Computed values

compound & space group & functional & net magnetic moment [μB per atom] & experiment \\
\hline
AsBiCa4I2 & No. 166 & r2SCAN+rVV10 & 0.00 & - \\
BaHNSr & No. 156 & r2SCAN+rVV10 & 0.00 & - \\
Br4Cl2SeTl2 & No. 139 & r2SCAN+rVV10 & 0.00 & - \\
Cl3Sc2Se3Y & No. 2 & r2SCAN+rVV10 & 0.00 & - \\
indium(I) iodide & No. 63 & rev-vdW-DF2 & 0.00 & - \\
rhombohedral lanthanum nickel manganite & No. 148 & r2SCAN+U & 0.50 & La2NiMnO6 (double perovskite, P21/c): saturation moment per atom 0.496 μB (ceramic, low temperature) \\
LiS7SiY3 & No. 173 & r2SCAN+rVV10 & 0.00 & - \\
BGaO4Sn & No. 31 & r2SCAN+rVV10 & 0.00 & - \\